DFT-r2SCAN run on HgAgLi2F8 [P-1] finished: energy above hull = 16 meV/atom, cohesive energy = 3.01 eV/atom, density = 5.20 g/cm³, formation energy with spin-orbit coupling = -1.891 eV/atom
DFT-r2SCAN run on Ni9LaSr2 [R-3m] finished: states at the Fermi level per eV per atom of its element (Sr 4d) = 0.21, states at the Fermi level per eV per atom of its element (La 5d) = 0.27, states at the Fermi level per eV per atom of its element (La 4f) = 0.043, states at the Fermi level per eV per atom of its element (Ni 3d) = 0.61
DFT-r2SCAN run on Ca2YW2O12As [I41/a] finished: field gradient Vzz (W) = -32.6 ×10²¹ V/m², field gradient's asymmetry (W) = 0.62, field gradient Vzz (As) = 2.92 ×10²¹ V/m², field gradient's asymmetry (As) = 0.00, quadrupole coupling size (As) = 22.0 MHz, highest NQR line (As) = 11.0 MHz
DFT-r2SCAN run on Al3Zn [R-3m] finished: width of hyperbolic range = 0.00 eV, mean interband ε2 from 800 to 2500 nm = 75